First-principles data

Formula & Symmetry & Theory & Result \\
\hline
ScMg$_{6}$Zn$_{6}$ & Immm, no. 71 & r2SCAN meta-GGA & colour CIELAB (L*) 89; colour CIELAB (a*) 0.00; colour CIELAB (b*) -1; colour CIELAB (C*) 1 \\
BaSrAuN & Cmcm, no. 63 & r2SCAN+rVV10 & mean electron mass 0.43 m_e \\
BaMg$_{12}$Au$_{6}$ & R-3m, no. 166 & r2SCAN meta-GGA & elastic constant (C11) 77.7 GPa; elastic constant (C12) 38.4 GPa; elastic constant (C13) 31.4 GPa; elastic constant (C33) 59.3 GPa; elastic constant (C44) 22.4 GPa; elastic constant (C14) -9.4 GPa \\
K3CeNp2Se6 & C2/m & r2SCAN+rVV10 & distance to the next valence band of its spin 0.15 eV; distance to the valence top of the other spin 1.71 eV \\
C10H14NO5P & P21 & r2SCAN+rVV10 & electrons per atom (filled shells, O 2p) 4.8; band centre from the valence band top (filled shells, O 2p) -3.92 eV; electrons per atom (filled shells, N 2p) 3.8; band centre from the valence band top (filled shells, N 2p) -5.09 eV \\
In$_{2}$Bi & I4/mmm, no. 139 & r2SCAN+rVV10 & electrons per atom (filled shells, In 5s) 1.4; band centre from the Fermi level (filled shells, In 5s) -4.51 eV; electrons per atom (filled shells, In 5p) 1.6; electrons per atom (filled shells, Bi 6s) 1.8; band centre from the Fermi level (filled shells, Bi 6s) -10.63 eV; electrons per atom (filled shells, Bi 6p) 3.0 \\
Ti6WRh5 & Cmmm & r2SCAN meta-GGA & volume 14.8 Å³/atom \\
V$_{9}$Ga$_{2}$Sn & Pmmm, no. 47 & r2SCAN meta-GGA & calculated band gap 0.00 eV \\
V2MoNi & P4/mmm & r2SCAN meta-GGA & shear modulus 88.1 GPa; Young's modulus 232 GPa; Poisson ratio 0.31; density 8.04 g/cm³; hydrostatic bulk modulus 207 GPa; universal anisotropy index 0.11 \\
Mg$_{3}$In$_{13}$ & P4/mmm, no. 123 & r2SCAN meta-GGA & plasma frequency 7.37 eV; rms Fermi velocity 11.6 ×10⁵ m/s; resistivity times mean free path 11.1 ×10⁻¹⁶ Ω m²; lowest plasma frequency 6.65 eV; highest plasma frequency 7.70 eV; resistivity times mean free path along best axis 10.3 ×10⁻¹⁶ Ω m² \\
KGaSe$_{3}$ & P1, no. 1 & r2SCAN+rVV10 & electrons per atom (filled shells, K 3p) 6.0; band centre from the valence band top (filled shells, K 3p) -13.57 eV; electrons per atom (filled shells, Ga 4s) 1.0; band centre from the valence band top (filled shells, Ga 4s) -6.99 eV; electrons per atom (filled shells, Ga 4p) 1.8; electrons per atom (filled shells, Se 4p) 4.5 \\
MnRh$_{4}$Ir & Cmmm, no. 65 & r2SCAN meta-GGA & reflectance (450 nm) 71 %; reflectance (550 nm) 73 %; reflectance (633 nm) 74 %; reflectance (650 nm) 74 % \\